At the transition-state theory on rev-vdW-DF2//r2SCAN+rVV10 (no better than guessing on published processes) level, the initial uptake of bis(ethylcyclopentadienyl)ruthenium after the inhibitor aniline (100 Pa; a full layer wherever it stays) on bare Ru(0001) versus 4H-SiC(0001), with one OH on each top Si atom (precursor at 10 Pa) (remark: this method missed its lab check on sticking probabilities; first steps on ideal surfaces, not a film's selectivity; this approach missed its lab check on selectivity; uptake on Ru(0001) may be too high; uptake on hydroxylated SiC may be too high) shows a log10(rate on Ru(0001) / rate on hydroxylated SiC) at 150 °C of 32.0, a log10(rate on Ru(0001) / rate on hydroxylated SiC) at 250 °C of 27.0 and a log10(rate on Ru(0001) / rate on hydroxylated SiC) at 350 °C of 23.5. At the r2SCAN+rVV10 level, cation–anion codoped Pca2₁ HfO2 (V on 3.12% of cation sites, N on 1.56% of anion sites) (stress-free, Hf31VO63N SQS supercell, one configuration) shows a V per cation of 33.04 Å^3 and a ⟨δ_polar⟩ of the anions from fluorite sites of 0.279 angstrom. According to GGA-PBEsol, Sc/Ta co-substituted Pca2₁ ZrO2 (Sc on 3.12% of cation sites, Ta on 3.12% of cation sites) (stress-free, one Zr30ScTaO64 SQS, monodomain, 1 = long axis, 3 = polarization direction with fluorite as the nonpolar reference) (remark: not checked against measurements) has a C44 of 81 GPa, a C55 of 84 GPa and a C66 of 120 GPa. At the HSE level, a Si-site vacancy complexed with a C dopant on a Si site in zinc blende SiGe (an ordered alloy, charge +1, spin 1/2, about Cs symmetry, nucleus: Si with 4 Ge at 2.39 to 2.47 Å, 2.47 Å from the atom with the most spin, mean of 2 alike) (remark: sensitive to the k-mesh; the isotropic part lacks core polarization) shows a weakest principal silicon-29 hyperfine coupling of -9.39 MHz, a ²⁹Si principal hyperfine coupling constant (intermediate in magnitude) of -11.2 MHz and a largest-magnitude principal component of A(²⁹Si) of -22.0 MHz. According to rev-vdW-DF2, CCHCO adsorbed on the Co(0001) surface (remark: this method missed its lab check) has a formation energy taking CH4(g), H2O(g) and H2(g) as reference states of 4.09 eV. According to HSE, nitrogen incorporated in place of oxygen in an amorphous oxide of In, Ga and Zn in the atomic ratio 4:1:1 (O site coordinated by one Ga (1.98 Å), one Zn (2.05 Å) and two In (2.11, 2.21 Å) in the pristine host) (remark: a learned potential made the glass; not checked against measurements, and a related check on crystals missed; a single hole may be bound too weakly; one site in one model; may include the glass's own relaxation; includes a lasting rearrangement of the glass) has an effective two-electron correlation energy (U_eff) of -0.93 eV. According to r²SCAN, Mg-substituted m-phase HfO2 (P21/c) with a Mg cation fraction of 6.25% and a compensating O-vacancy fraction of 3.12% (stress-free, Hf30Mg2O62 SQS supercell, one configuration) (remark: not checked against measurements) has a relative energy with respect to the ferroelectric Pca2_1 phase of -62.7 meV per formula unit. At the transition-state theory on r2SCAN+rVV10 level, the reaction Si-C + HCl → Si-Cl + H-C of one molecule with one Si-C bond in non-crystalline SiCN hydrogenated to 39 at.% H (cell formula Si36N22C28H54) (attack on Si bonded to 2 N and 2 C, cleaving one 1.92 Å bond to C that carries 1 H and 3 Si, at 93°, 102° and 146° to that bond, site chosen for low TS energy) (remark: not checked against measurements; the glass is a bond-switching model; may be several orders of magnitude too high; the highest of 2 saddles; rough, as the saddle's unstable mode wasn't resolved; no tunnelling or back reaction) shows a lg k at 25 °C (rate constant k in s⁻¹, reactant molecule already beside the bond) of 6.1 and a common logarithm of the rate per bond in s⁻¹ at sorption equilibrium with 1 bar of gas at 25 °C of 5.4. According to r²SCAN, an O-site vacancy complexed with a C dopant on an O site in alpha-alumina (R-3c) (q = +2) has a q_Bader(O) for one atom 2.6 Å from the defect center of -1.68 e, a q_Bader(Al) for one atom 2.9 Å from the defect center of 2.49 e, a q_Bader(O) for one atom 3.0 Å from the defect center of -1.68 e, a q_Bader(O) for one atom 3.2 Å from the defect center of -1.67 e, a mean Bader charge on 2 O atoms at 3.5 Å from the defect centre of -1.68 e and a q_Bader(Al) for one atom 3.6 Å from the defect center of 2.49 e. At the HSE06-D3(BJ) on r2SCAN+rVV10 geometries level, a vdW heterostructure of one WS2 layer atop two MoS2 layers stacked AbA BaB AbA (stacking listed bottom to top, anions in uppercase, layers strained to a common in-plane lattice constant) (remark: not checked against measurements) shows an out-of-plane potential difference (top minus bottom, in vacuum) of 23.8 mV and an out-of-plane polarization P_2D (positive upward) of 0.211 pC/m. According to harmonic transition-state theory on optB88-vdW//rev-vdW-DF2, the reaction Ir(EtCp)(cod)* → Ir(cyclo[C(CHCH3)CHCHCHCH])(cod)* + H* on Ir(211) (cod: 1,5-cyclooctadiene) (remark: the same calculation in rev-vdW-DF2 missed its lab check on barriers) has a base-10 logarithm of the forward reaction rate constant in s⁻¹ at 200 °C of 5.7, a base-10 logarithm of the forward reaction rate constant in s⁻¹ at 300 °C of 7.1, a base-10 logarithm of the forward reaction rate constant in s⁻¹ at 400 °C of 8.0, a 300 °C reverse rate constant per site at unit coverages, log10(k/s⁻¹) of -3.0 and a log10 of the reactive sticking coefficient at 300 °C of 0.0. According to PW6B95-D3(BJ)//ωB97X-D3(BJ), the ligand-exchange pathway from TaF5 + SiH2I2 to TaF4I + SiH2FI in the gas phase (remark: not checked against measurements) has an activation enthalpy at 298 K relative to the separated reactants on the singlet surface of 34.4 kJ/mol. At the PBEsol ΔSCF on r2SCAN+rVV10 geometries level, a C atom (bonded to 3 H and C) of intact adsorbed EtCOOH on amorphous HfO2 with 6.7 OH per nm² (coverage 0.84 per nm²) (remark: not checked against measurements; one small patch, and a learned potential made the glass) shows a core-level C 1s binding-energy shift (relative to C bonded to 3 H and C in gaseous EtCOOH) of -0.85 eV. According to r2SCAN-D4//ωB97X-D3(BJ), the gas-phase dissociative electron attachment e⁻ + GeHFCl2 → GeHFCl + Cl⁻ (remark: not checked against measurements) has a 0 K thermochemical limit for the reaction of 0.40 eV. At the r²SCAN level, Mo solute at the Σ3 (111)[1-10] STGB in fcc Cu (area per solute atom of 0.66 nm²) (remark: this method missed its lab check) shows an impurity segregation energy from substitutional solution in bulk copper, energetically most favourable site (negative if bound) of -0.02 eV. According to PBE0-D3(BJ)/SMD//B3LYP-D4 with no outer waters and a literature proton hydration energy, the aqueous-phase deprotonation step [TiF3(OH)(H2O)2] → [TiF3(OH)2]⁻ + H2O + H⁺ (remark: the same calculation in ωB97M-V/SMD missed its lab check; the method's mean absolute error on like measurements is 4.1 log units) has an acid dissociation constant (pKa) at 25 °C of 4.5. According to r2SCAN-D4//ωB97X-D3(BJ), the gas-phase ion-pair formation e⁻ + SnMe3(SiH3) → SnMe3⁺ + SiH3⁻ + e⁻ (remark: not checked against measurements) has a 0 K thermochemical limit for the reaction of 7.79 eV. According to r2SCAN with semicore states, an O atom (bonded to 2 Ga and 1 Zn at 1.83 to 2.00 Å) in low-density a-InGaZnO4 (ρ = 5.53 g/cm³) (defect-free quenched configuration #8) (remark: such values missed their lab check; a learned potential made the glass) has a ¹⁷O QCC (C_Q) of 5.36 MHz. According to PBEsol + non-self-consistent spin-orbit coupling on rescaled r2SCAN geometries, a self-supporting film (orientation (111), thickness 0.43 nm) of IrAl (Pm-3m) (5 atomic layers, Al-terminated on both sides, T = 300 K, transport along [10-1]) (remark: not checked against measurements; very sensitive to the Fermi level) has a ballistic conductance normalised to width of 4.10 G₀/nm, a conductance per unit cross-section in the ballistic limit of 0.737 ×10¹⁵ S/m², a specific ballistic conductance (G/A) divided by its bulk value of 2.40 and a CRTA conductivity divided by the bulk value at identical τ of 1.46. According to ωB97M-V//ωB97X-D3(BJ), the gas-phase bond fission of TiCl3Br yielding TiCl2Br + Cl (remark: not checked against measurements; unsure, as CCSD(T) disagrees) has a dissociation energy at 0 K of 3.61 eV. At the GGA-PBEsol level, Be-substituted rutile TiO2 (12-f.u. supercell, 1 Be_Ti, 1 oxygen vacancy) (stress-free P1 structure, lowest-energy arrangement identified) (remark: not checked against measurements) shows a wavenumber of the lowest-lying optic mode at the Brillouin-zone centre (35-atom cell, no LO–TO splitting) of 33 cm-1 and a highest long-wavelength optical phonon frequency (35-atom cell, no longitudinal-transverse splitting) of 946 cm-1. At the ωB97M-V//ωB97X-D3(BJ) level, gaseous GeBr3I (name: tribromoiodogermane) shows an I 5p character of the orbital vacated on vertical ionization of 88 %, a Br 4p character of the orbital vacated on vertical ionization of 11 % and a root-mean-square radius of the orbital emptied on vertical ionisation of 1.9 angstrom. According to B2GP-PLYP-D3(BJ)//ωB97X-D3(BJ), the Cl⁻ + Si(OH)3⁺ ion-pair channel of gas-phase SiCl(OH)3 under electron impact (remark: not checked against measurements) has a 0 K thermochemical limit for the reaction of 8.17 eV. At the r²SCAN level, S on Si's site in TiSi2 (Fddd) (with a the shortest axis and c the longest) (remark: not checked against measurements) shows a formation energy relative to the most stable S site in the extreme Ti-rich limit, where a native defect has zero formation energy of 0.00 eV, a formation energy relative to the most stable S site in the extreme Si-rich limit, where a native defect has zero formation energy of 0.00 eV and a formation energy above that of the most favorable S site, for chemical potentials at the middle of their allowed range of 0.00 eV. At the r2SCAN ΔSCF on r2SCAN+rVV10 geometries level, a surface Co atom (bonded to 7 Si, and to 2 C of the adsorbate; 0.2 Å below the adsorbate-free surface's top heavy atom) beside intact adsorbed hexafluoroacetylacetone (enol) on bare CoSi2(111) slab whose topmost trilayer is Si–Co–Si (areal coverage of 0.91 per square nanometer) (remark: its lab check passed, but had no case like this) shows a Co 2p3/2 CLS relative to the substrate component of 0.16 eV, a Co 2p3/2 initial-state shift vs. the substrate line of 0.27 eV and a Co 2p3/2 XPS shift due to final-state effects, measured from the substrate's own peak of -0.11 eV. According to LDA on rescaled PBEsol geometries, the (4 4 -1) face of ruthenium aluminide (Pm-3m) (miscut from (110), not reconstructed, second most favorable edge in PBEsol at the middle of the chemical potential range, most undercoordinated atom Ru with 7 neighbors, 0.5 Al atoms per period short of the bulk-plus-terrace count) (remark: not checked against measurements) has a workfunction of 5.0 eV. At the ωB97M-V//ωB97X-D3(BJ) level, gaseous HfCl(NMe2)⁻ (anion of: chloro(dimethylamido)hafnium) shows a multiplicity of the most stable spin state of 2. At the harmonic transition-state theory on rev-vdW-DF2 level, the CH2CHCHC* → CHCHCHC* + H* step on the Al-terminated γ-TiAl(110) slab (remark: this method missed its lab check on barriers) shows a base-10 logarithm of the forward reaction rate constant in s⁻¹ at 200 °C of 8.1, a base-10 logarithm of the forward reaction rate constant in s⁻¹ at 300 °C of 9.0, a base-10 logarithm of the forward reaction rate constant in s⁻¹ at 400 °C of 9.6 and a 300 °C reverse rate constant per site at unit coverages, log10(k/s⁻¹) of 1.4. According to PBEsol on r2SCAN+rVV10 geometries, a free-standing (-111) film of 6 cation layers cut from monoclinic (P21/c) HfO2 (bare, doped with 1 Ca for Hf and 1 O vacancy per 44 Å² cell, dopants in the outermost cation layer) (remark: not checked against measurements) has a solution energy (taking up rock-salt CaO and giving off monoclinic HfO2) of -0.628 eV per Ca and an E_vac offset change vs. undoped film (dopant-side face − far face) of -0.88 eV. At the r2SCAN+rVV10 level, polar orthorhombic (Pca21) ZrO2 with Ti on 6.25% of the cation sites (ε = +2% (biaxial), (111) film, Zr30Ti2O64 SQS supercell, uniform P reversal along the tetragonal-mediated path) shows a mean anion displacement between the two polarization states, relative to the cations of 0.491 angstrom and an effective charge of an anion over its travel of -1.95 e. At the r²SCAN level, an interstitial Cr atom in tetragonal lead titanate (remark: this charge state isn't settled) shows a Bader charge of the Cr atom in charge state 0 of 1.19 e. According to r2SCAN-D4/SMD//B3LYP-D4, the oxidation of the Si–Ge bond in the SiGe cluster model SiH(OH)2-GeH3 by H2O2 in aqueous solution (with 3 extra water molecules treated explicitly, 1 mol L⁻¹ etchant, oxidation via a multistep mechanism) (remark: this method missed its lab check) has a Gibbs free energy of association of the separated reactants into the reactant complex at 25 °C of 15.3 kJ/mol, a free-energy difference at 25 °C (first intermediate, an adduct, minus separated reactants) of 61.9 kJ/mol, a relative free energy at 25 °C of the adduct formed as the second intermediate, with the sum of the isolated reactants set to zero of 43.1 kJ/mol, a Gibbs energy of the third transition state relative to the separated reactants (Ge-O forms, Si-Ge breaks, O-O breaks and H transfer, 25 °C) of 39.7 kJ/mol and a ΔG of the product complex vs. separated reactants (25 °C) of -457.5 kJ/mol.